Calculated properties

Formula	Symmetry	System	Functional	Result
TiSnSe4	-	sheet	GGA-PBE	density of states within about 0.2 eV of the Fermi level 0.215 states/eV per atom
tetragonal RuNiAl2	P4/mmm, #123	-	WC	density of states within about 0.2 eV of the Fermi level 0.240 states/eV per atom; mean Fermi velocity 6.076 10⁵ m/s
CuZnO2	P-4m2	-	DFT-LDA	density of states within about 0.2 eV of the Fermi level 0.587 states/eV per atom
tetragonal La3Si2	P4/mbm, #127	-1.6% biaxial strain in the (001) plane	DFT-LDA	density of states within about 0.2 eV of the Fermi level 1.099 states/eV per atom; energy relative to the unstrained cell 5.284 meV/atom; mean in-plane stress, positive in tension -2.073 GPa